* cleavage of the Mn(CO)₂–H bond in gas-phase MnH(CO)₂: B2GP-PLYP-D3(BJ)//ωB97X-D3(BJ) (remark: not checked against measurements; a ground state's spin is unsure; spin-contaminated) dissociation energy at 0 K 2.03 eV
* the gas-phase dissociative electron attachment e⁻ + SiHI → SiI⁻ + H: r²SCAN-D4//ωB97X-D3(BJ) (remark: not checked against measurements) thermochemical reaction threshold ΔE(0 K) 1.28 eV
* [C₆H₅NH₂···cyclo-(OSiH₂OSiH₂)]‡ transition state on the gas-phase pathway to C₆H₅NHSiH₂OSiH₂OH, singlet path; second reactant: a molecular model of a siloxane ring of two Si; surface modeled: silica: ωB97X-D3(BJ) imaginary frequency ν‡ (absolute value) 224 cm⁻¹, total Hirshfeld charge of the reactant 1 fragment 0.37 e
* clean Si(001)-2×1, strained by −1.5% in its plane, neutral C atom on Si's site, 2.29 nm² cell: r²SCAN+rVV10 (remark: this method missed its lab check) segregation energy from the ninth atomic layer to the sixth atomic layer (negative if favourable) -0.06 eV
* F₂ on Ru(0001) with one hcp-hollow O per four surface Ru atoms in a (2×2) arrangement, coverage 0.99 per nm², reacted: split into 2 × F (on Ru), 1 F-F bond opened: rev-vdW-DF2 (remark: not checked against measurements) reaction energy for chemisorption from the gas, with reaction at the surface (negative = exothermic) -6.03 eV
* splitting of adsorbed SiBr₂N(CH₃)₂ into adsorbed SiBrN(CH₃)₂ and one bromine adatom on the silicon-terminated (101̄1) plane of hexagonal MoSi₂: r²SCAN+rVV10//rev-vdW-DF2 (remark: not checked against measurements; the surface itself rearranges) reaction energy at infinite separation of the adsorbed species -0.89 eV
* Ti (P6₃/mmc), Mg solute atom at an Ti lattice site near the I2 SF on (0001): r2SCAN (remark: this method probably overstates the magnetism) magnetic moment of the magnesium atom on the lattice site closest to the fault 0.00 Bohr magnetons
* amorphous SiO₂ with 4.1 OH groups per square nanometer, reaction O-H* + O-Si(nPr)(OMe)2* → (O)2Si(nPr)(OMe)* + MeOH (later ligand exchange; following O-H* + Si(nPr)(OMe)3 → O-Si(nPr)(OMe)2* + MeOH; the grafted Si is bonded to one O of the surface), 1.45 nm² cell: r²SCAN+rVV10 (remark: one patch of a glass that a learned potential made; the saddle covers only part of the step) net charge of the reacting Si atom from Bader analysis of the transition state 3.22 e
* CaNi₄B (calcium nickel boride) (P6/mmm), r2SCAN structure: PBEsol ballistic conductance per unit area across the (0001) plane 0.384 ×10¹⁵ S/m², ballistic conductance per unit area across the (101̄0) plane 0.428 ×10¹⁵ S/m², ballistic conductance per unit area across the (112̄0) plane 0.425 ×10¹⁵ S/m², ballistic conductance per unit area across the (101̄1) plane 0.450 ×10¹⁵ S/m²
* YNiGe₃ (yttrium nickel germanide) (Cmmm), r2SCAN structure, axes a < c < b: r²SCAN+SOC + Boltzmann transport with a constant mean free path (remark: the same calculation in r2SCAN missed its lab check; a component's sign depends on the scattering that is assumed; so anisotropic that a polycrystal's value can lie far from the mean) 295 K ordinary Hall coeff. (low field, B along a, − for electrons, + for holes) -0.042 ×10⁻¹⁰ m³/C, ordinary Hall coefficient for B ∥ b and ωcτ ≪ 1 at 295 K (RH < 0 for electrons) 4.87 ×10⁻¹⁰ m³/C, low-field ordinary RH (295 K, H ∥ c) -3.14 ×10⁻¹⁰ m³/C, ordinary RH at 295 K (low-field limit, directional average, negative if electron-like) 0.562 ×10⁻¹⁰ m³/C
* gaseous SiH(NHtBu)2, name: bis(tert-butylamido)hydridosilicon: r²SCAN-D4//ωB97X-D3(BJ) (remark: not checked against measurements) first vertical ionization energy 6.59 eV, adiabatic ionization potential 5.29 eV, vertical electron affinity 0.10 eV, adiabatic electron affinity Eea 0.86 eV, VDE of the anion 1.46 eV
* c-In₂O₃, oxygen divacancy (V_O–V_O), net spin 1 μB at charge +3 and 0 μB at charge +2, in a metastable form at charge +3: HISS (remark: one charge is never the lowest (negative U); the pair isn't bound at some charges; such values missed their lab check) Franck–Condon energy EFC in final charge state +3, from the ground-state geometry of initial charge state +2 0.83 eV, S (q = +3, from the q = +2 geometry) 30, ħΩ (charge +3, +3/+2 configuration coordinate) 22 meV, Franck–Condon energy EFC in final charge state +2, from the ground-state geometry of initial charge state +3 0.73 eV, S (q = +2, from the q = +3 geometry) 27, ħΩ (charge +2, +3/+2 configuration coordinate) 21 meV
* wurtzite GaN with Sc on 41.7% of the cation sites, (0001) film at 0% biaxial strain, one quasi-random Ga28Sc20N48 cell, single domain: r2SCAN (remark: not checked against measurements) C11 273 GPa, C12 138 GPa, C13 125 GPa, C33 205 GPa, C44 76 GPa
* Si0.5Ge0.5(100)-(2×1), with one H on each dimer atom, etch step (*Si)2(*SiH)GeH + H(g) → (*Si)2GeH2 + *SiH• (H• breaking the Ge-Si dimer bond, from the Ge side), at a site where one Ge atom starts bonded to H at 1.54, Si at 2.40, Si at 2.41, Si at 2.44 Å, 1.22 nm² cell: ωB97M-V//r²SCAN+rVV10 (remark: not checked against measurements; one random arrangement of the alloy) energy of reaction, separated reactants to product -1.07 eV
* amorphous 4:2:3 indium-gallium-zinc oxide, O atom (bonded to 3 In and 1 Ga; 3.40 Å from the defect) at an O vacancy holding one H (charge -1; as H on metal; the missing O was bonded to 1 In, 1 Ga and 2 Zn; nearest metals In at 1.4 Å, In at 2.1 Å, In at 2.1 Å, Zn at 3.0 Å and Ga at 3.4 Å): r2SCAN (remark: not checked against measurements; a learned potential made the glass; metals trap two of the electrons, and in HSE06 such forms are almost never as stable as charge +1; without the cell's charged background, about 0.2 eV higher per unit of positive charge; with the core hole its sign may differ) initial-state O 1s core-level binding energy shift relative to the O average in the defect-free film 0.27 eV, initial-state O 1s core-level shift (CLS) from the same atom's binding energy in the pristine structure -0.13 eV
* gas-phase ion-pair formation e⁻ + SnMe2I → SnMeI⁺ + CH3⁻ + e⁻: CCSD(T)//ωB97X-D3(BJ) (remark: not checked against measurements) thermochemical reaction threshold ΔE(0 K) 9.61 eV